Computed values

r2SCAN+U gives CuNbO3 (space group C2/m, #12) a bulk modulus of 54 GPa.
r2SCAN meta-GGA predicts that CoNi7Si8 (space group Pm, #6) has an energy of formation of -0.47 eV/atom.
r2SCAN meta-GGA predicts that Ba2Sc2O5 (space group Ima2, #46) has a density of 5.03 g/cm³, an energy above competing phases of 33 meV/atom and a cohesive energy of 6.32 eV/atom.
HSE06 hybrid DFT gives Li24Nb7PO32 (space group R3m) an energy of formation of -2.45 eV/atom.
r2SCAN meta-GGA gives a Ba2In7Ge(001) slab (space group P-4m2, #115) (remark: on the first side of (001), N next to Ba, H to Ba and In) a barrier to splitting gaseous NH3 in r2SCAN of 0.63 eV, a barrier to splitting adsorbed NH3 in r2SCAN of 1.25 eV and a transition-state energy for splitting NH3 in r2SCAN of 0.626 eV.
DFT (PBEsol) gives Nb12InSn3 (space group Pmmm) a bulk modulus of 174 GPa.
DFT (PBEsol) predicts that the (0001) surface of AgSbTe2 (space group R-3m) has a surface energy of 0.35 J/m2.
r2SCAN meta-GGA gives Pb3CuGe5O14 (space group C2/c, #15) a calculated band gap of 1.81 eV.
r2SCAN+rVV10 predicts that Sr4SeS3 (space group C2/m) has a density of 3.90 g/cm³, an energy above competing phases of 5 meV/atom and a cohesive energy of 4.92 eV/atom.
HSE06 hybrid DFT predicts that Rb2BaNb2O7 (space group I4/mmm, #139) has a calculated band gap of 2.90 eV.
r2SCAN meta-GGA gives Pt4Cu (space group I4/m) a volume of 14.6 Å³/atom.
HSE06+D3 gives Bi4As2Se3 (space group P-3m1) an energy of the cheapest swap of two unlike atoms of 1.20 eV.
r2SCAN+U gives Ti2WO6 (space group P-31m, #162) a volume of 10.7 Å³/atom.
HSE06 hybrid DFT predicts that La3InO6 (space group Cmc21, #36) has a calculated band gap of 4.28 eV.
r2SCAN+rVV10 gives the (001) surface of Ba4SbAsO (space group I4mm) a surface energy of 0.51 J/m2.
r2SCAN meta-GGA predicts that Zr2TcIn (space group P4/mmm, #123) has a net moment of 0.00 μB/atom.
HSE06 hybrid DFT predicts that BiS2 (space group C2/m, #12) (carriers: holes) has a hole mass in HSE06, in the lightest direction of 0.27 mₑ, a hole mass in HSE06, in the heaviest direction of 1.29 mₑ, an assured density-of-states mass of the holes in HSE06 of 0.65 mₑ, a complexity factor of the holes in HSE06 of 4.1, an assured complexity factor of the holes in HSE06 of 1.4 and a least vertical distance from the holes' band to the next, near its edge, in HSE06 of 0.03 eV.
r2SCAN meta-GGA predicts that a neutral v(Ga) center in V4GaC3 (space group P63/mmc, #194) (μ_Ga at the Ga-rich limit) has a defect formation energy of 1.98 eV.
r2SCAN meta-GGA predicts that Cu5O2(PO4)2 (space group P-1) has a largest atomic moment of 0.65 μB, a magnetisation of 0.00 T and a lead of parallel spins over the best other order of -25 meV per magnetic atom.
r2SCAN meta-GGA gives the (001) surface of Mg2Zr (space group I4/mmm) (remark: on (001), next to Mg and Zr) an energy of H2's fragments side by side in r2SCAN of -0.45 eV.
r2SCAN+rVV10 gives SrHg2In2 (space group I4/mmm, #139) a shear modulus of 20 GPa and a Young's modulus of 54 GPa.
r2SCAN meta-GGA predicts that a Li2CuSn(311) slab (space group Fm-3m, #225) (remark: perhaps lowered by a distortion) has a surface energy of 0.62 J/m2.
r2SCAN meta-GGA predicts that Cu2SiTeS2 (space group Imm2, #44) has an energy of formation of -0.39 eV/atom.
HSE06, as a correction to r2SCAN+rVV10 predicts that the (110) surface of monoclinic LiVO3 (space group C2/c) (remark: about 0.8 eV less on a face of like energy) has an ionisation energy by HSE06 of 9.76 eV and an electron affinity by HSE06 of 5.12 eV.